Crystal; Space group; Theory; E_form [eV per atom]
monoclinic Mg3InN3; P2/m, monoclinic; r2SCAN meta-GGA; -0.6